DFT results

chalcopyrite copper indium selenide (No. 122) ((001)-plane biaxial strain: +1.5%, cell clamped out of plane) was studied in DFT-PBEsol, where its E(ε) − E(0) equals 4.126 meV atom⁻¹ and its direction-averaged in-plane stress σ_ip (positive for tension) equals 1.875 GPa.

CuIn2Sn2 (No. 15) ((100)-plane biaxial strain: +1%, cell clamped out of plane) was studied in DFT-PBEsol (remark: doubtful), where its E(ε) − E(0) equals 1.723 meV atom⁻¹.

Within PET-OMat-S (machine-learned potential), Ni3Cu2Al5 (P4/mmm) (+1.5% uniaxial strain along [110]) is found to have an E(ε) − E(0) of 1.389 meV atom⁻¹ and a stress along the uniaxial loading direction (positive for tension) of 2.378 GPa.

Sc3AlN4 (No. 6) ((010)-plane biaxial strain: -3%) was studied in revPBE (remark: doubtful: it includes the strain energy of another functional's geometry), where its E(ε) − E(0) equals 15.54 meV atom⁻¹.

Within SevenNet-0 (machine-learned potential), paraelectric lithium metaniobate ((0001)-plane biaxial strain: -1.5%) is found to have an E(ε) − E(0) of 3.638 meV atom⁻¹ and a direction-averaged in-plane stress σ_ip (positive for tension) of -3.572 GPa.

CaNi4O8 (No. 166) ((0001)-plane biaxial strain: -3.6%) was studied in CHGNet 0.3.0 (machine-learned potential), where its E(ε) − E(0) equals 14.34 meV atom⁻¹ and its direction-averaged in-plane stress σ_ip (positive for tension) equals -5.837 GPa.

anatase titanium(IV) oxide (No. 141) ((001)-plane biaxial strain: +1.5%) was studied in Buckingham (force field), where its E(ε) − E(0) equals 6.572 meV atom⁻¹ and its direction-averaged in-plane stress σ_ip (positive for tension) equals 6.067 GPa.

MnFePtNi9 (No. 99) (under +4.5% shear between [001] and [110]) was studied in SevenNet-0 (machine-learned potential), where its E(ε) − E(0) equals 6.365 meV atom⁻¹ and its shear stress τ equals 3.979 GPa.

Within DFT-PBEsol, alpha-quartz silicon(IV) oxide ((0001)-plane biaxial strain: +2.4%) is found to have an E(ε) − E(0) of 2.496 meV atom⁻¹ and a direction-averaged in-plane stress σ_ip (positive for tension) of 1.641 GPa.

spinel ZnIn2O4 (Fd-3m) (-1.2% uniaxial strain along [001]) was studied in DFT-PBE, where its E(ε) − E(0) equals 0.778 meV atom⁻¹ and its stress along the uniaxial loading direction (positive for tension) equals -1.437 GPa.

zinc-blende indium monoarsenide (No. 216) (under +1.8% shear between [001] and [110]) was studied in GFN1-xTB (tight binding), where its E(ε) − E(0) equals 0.520 meV atom⁻¹ and its shear stress τ equals 0.336 GPa.

Within DFT-PBE, AlN (aluminium nitride) (No. 225) ((001)-plane biaxial strain: -3%, cell clamped out of plane) is found to have an E(ε) − E(0) of 31.42 meV atom⁻¹ and a direction-averaged in-plane stress σ_ip (positive for tension) of -21.41 GPa.